First-principles data

At the HISS level, H interstitial near the interface between Al₂O₃ and As-terminated GaAs(001) (2.4 Å into the GaAs from interface 2, the lower As-terminated (001) face of GaAs against Al2O3, bonded to 1 As at charge +1, bonded to 1 Ga at charge -1) (remark: one site in one model; one charge is only metastable; its depth differs with its charge; the same calculation in HSE06 missed its lab check) shows an ε(+1/0) − E_VBM, GaAs of 2.52 eV.
According to DFT-r2SCAN, an As-vacancy defect close to the HfO₂-on-GaAs(001) interface (GaAs termination: Ga) (4.7 Å deep in GaAs, measured from interface 1 (upper cation-terminated (001) face of GaAs against HfO₂), 4 Ga neighbours) (remark: one site in one model; a metastable level in HSE06; not converged with the cell's size; the same calculation in HSE06 missed its lab check) has an ε(0/-1) − E_VBM, GaAs of 0.45 eV.
At the HISS level, an As vacancy near the interface of pseudomorphic Al₀.₂₅Ga₀.₇₅As on GaAs(001) (distance into Al₀.₂₅Ga₀.₇₅As from interface 1: 5.0 Å, first coordination shell of 1 Al and 3 Ga) (remark: one site in one model; the same calculation in HSE06 missed its lab check) shows an ε(+3/+1) − E_VBM, GaAs of 0.09 eV.